{"formula": "the gas-phase ion-pair formation e⁻ + Cr(CO)5(PF3) → Cr(CO)5⁺ + PF3⁻ + e⁻", "xc": "r2SCAN-D4//ωB97X-D3(BJ)", "remark": "not checked against measurements; the double hybrid and the other functionals disagree; a ground state's spin is unsure", "minimum energy thermochemically required for the reaction at 0 K [eV]": 10.34}
{"formula": "gas-phase dissociative electron attachment e⁻ + Si(CH2tBu)Cl3 → SiCl3⁻ + CH2tBu", "xc": "CCSD(T)//ωB97X-D3(BJ)", "remark": "not checked against measurements", "minimum energy thermochemically required for the reaction at 0 K [eV]": 0.99}